First-principles data

Na and Al co-doped wurtzite ZnO (8.33% and 8.33% of cation sites, respectively) (fully relaxed, single Zn40Na4Al4O48 SQS) was studied in r2SCAN+rVV10, where its mean Born effective charge of Zn (perpendicular to c) equals 2.06 e, its mean Born effective charge of Zn (along c) equals 2.09 e, its mean Born effective charge of Na (perpendicular to c) equals 1.00 e, its mean Born effective charge of Na (along c) equals 1.04 e, its mean Born effective charge of Al (perpendicular to c) equals 2.70 e and its mean Born effective charge of Al (along c) equals 2.73 e.